When phosphorus incorporated on the silicon sublattice in GeSiC (space group No. 119) (1 out of 10) is calculated with r2SCAN+SOC (remark: doubtful: it includes the strain energy of another functional's geometry), the ΔE_sub is 1.09 eV.
We ran r2SCAN+rVV10 on silicon incorporated on the zinc sublattice (site 2 of 5) in ZnS (space group No. 8) (1 out of 15) and found that its ΔE_sub is 3.30 eV.
When carbon incorporated on the nitrogen sublattice in Ti₆N (space group No. 162) (1 out of 4) is calculated with HSE, the ΔE_sub is 2.15 eV.
When tantalum incorporated on the tungsten sublattice (site 1 of 2) in W₂Ru₅Co (space group No. 38) (1 out of 8) is calculated with SCAN+rVV10 (remark: doubtful: it includes the strain energy of another functional's geometry), the ΔE_sub is -0.46 eV.
We ran r²SCAN on Ti substituting for Al (site 1 of 2) in In4Al2P5As (space group Pmm2) (1 in 4) and found that its ΔE_sub is 0.55 eV.
When cobalt incorporated on the manganese sublattice (15-fold site) in Mn₅Si₃ (space group No. 193) (1 out of 20) is calculated with GGA-PBEsol (remark: doubtful), the ΔE_sub is -0.05 eV.
We ran PET-MAD-S 1.6 (machine-learned potential) on antimony incorporated on the silicon sublattice in β-WSi₂ (1 out of 18) and found that its ΔE_sub is 3.26 eV.
We ran GGA-PBEsol on fluorine incorporated on the carbon sublattice in rock-salt ZrC (1 out of 16) and found that its ΔE_sub is -3.52 eV.
When chlorine incorporated on the sulfur sublattice (site 2 of 3) in Mg₂Pb₄S₃Se₃ (space group No. 1) (1 out of 6) is calculated with r2SCAN+SOC (remark: doubtful: it includes the strain energy of another functional's geometry), the ΔE_sub is -0.19 eV.
When magnesium incorporated on the nickel sublattice in NiRhF₆ (space group No. 148) (1 out of 4) is calculated with r²SCAN, the ΔE_sub is -4.59 eV.
We ran r²SCAN on palladium incorporated on the platinum sublattice in Ba₃PtAs₄ (space group No. 12) (1 out of 5) and found that its ΔE_sub is 0.17 eV.
We ran PET-OMat-S (machine-learned potential) on sodium incorporated on the strontium sublattice in Sr₃Al₃Ge₂SbO₁₄ (space group No. 150) (1 out of 6) and found that its ΔE_sub is 4.27 eV.
We ran r²SCAN on germanium incorporated on the aluminum sublattice (site 1 of 4) in Al₆As₅Sb (space group No. 25) (1 out of 12) and found that its ΔE_sub is 1.86 eV.
We ran r2SCAN+SOC on aluminum incorporated on the germanium sublattice in chalcopyrite CdGeAs₂ (1 out of 10) (remark: doubtful: it includes the strain energy of another functional's geometry) and found that its ΔE_sub is -0.54 eV.
When palladium incorporated on the cobalt sublattice in CoSn₂ (space group No. 140) (1 out of 8) is calculated with SOGGA11 (remark: doubtful: it includes the strain energy of another functional's geometry), the ΔE_sub is -0.77 eV.
When indium incorporated on the antimony sublattice in Ca₂Pd₆Sb₃ (space group No. 157) (1 out of 9) is calculated with r²SCAN, the ΔE_sub is 0.72 eV.
When copper incorporated on the iridium sublattice (site 1 of 2) in NbWIr₃Co₃ (space group No. 38) (1 out of 12) is calculated with r²SCAN, the ΔE_sub is 1.03 eV.
When manganese incorporated on the iron sublattice in HfZrFe₄ (space group No. 216) (1 out of 16) is calculated with GGA-PBEsol, the ΔE_sub is 0.17 eV.
When lead incorporated on the bismuth sublattice in ScTl₂BiS₄ (space group No. 10) (1 out of 4) is calculated with r²SCAN, the ΔE_sub is 0.40 eV.
When tellurium incorporated on the copper sublattice (site 2 of 2) in kesterite Cu₂ZnGeS₄ (space group No. 82) (1 out of 8) is calculated with r²SCAN (remark: doubtful: the cells may differ in a second way, such as a distortion that only some of them made, so their differences needn't come from the stated change), the ΔE_sub is 3.30 eV.
We ran vdW-DF3-opt1 on tin incorporated on the gallium sublattice (4-fold site) in Ga₂Al₄N₃P₃ (space group No. 156) (1 out of 8) (remark: doubtful) and found that its ΔE_sub is 1.70 eV.
We ran HSE on N substituting for O in H2MnOCl2 (space group Pnma) (1 in 8) (remark: doubtful: it includes the strain energy of another functional's geometry) and found that its ΔE_sub is 4.00 eV.
We ran GGA-PBEsol on copper incorporated on the nickel sublattice in Ni₂AgSn₄ (space group No. 166) (1 out of 8) and found that its ΔE_sub is 0.67 eV.
When zirconium incorporated on the titanium sublattice in TiIrCo₂ (space group No. 123) (1 out of 8) is calculated with PET-OMAD-S (machine-learned potential), the ΔE_sub is 0.43 eV.
When thallium incorporated on the zinc sublattice in InGaZnO₄ (space group No. 160) (1 out of 4) is calculated with GGA-PBEsol, the ΔE_sub is 2.64 eV.
We ran LDA on gold incorporated on the palladium sublattice in La₂Pd₂O₅ (space group No. 84) (1 out of 8) (remark: doubtful: it includes the strain energy of another functional's geometry) and found that its ΔE_sub is 1.68 eV.
When Ga substituting for Ge (site 3 of 3) in K2Cu3Ge5O14 (space group P-1) (1 in 5) is calculated with HSE (remark: doubtful: it includes the strain energy of another functional's geometry), the ΔE_sub is 1.20 eV.
When potassium incorporated on the barium sublattice (site 1 of 2) in Ba₃ScIr₂O₉ (space group No. 164) (1 out of 6) is calculated with SevenNet-0 (machine-learned potential), the ΔE_sub is 2.97 eV.
We ran BEEF-vdW on zinc incorporated on the aluminum sublattice in Ti₂Pd₉Al (space group No. 123) (1 out of 4) and found that its ΔE_sub is 0.95 eV.
We ran PET-OMAD-S (machine-learned potential) on indium incorporated on the niobium sublattice (7-fold site) in Nb₃B₄ (space group No. 12) (1 out of 15) and found that its ΔE_sub is 4.00 eV.
When arsenic incorporated on the sulfur sublattice (site 4 of 4) in Ta₂WMoS₈ (space group No. 44) (1 out of 16) is calculated with PET-OMat-S (machine-learned potential) (remark: doubtful: it includes the strain energy of another functional's geometry), the ΔE_sub is 1.48 eV.
When titanium incorporated on the molybdenum sublattice in MgMo₂Si₂ (space group No. 127) (1 out of 12) is calculated with GGA-PBEsol, the ΔE_sub is -0.58 eV.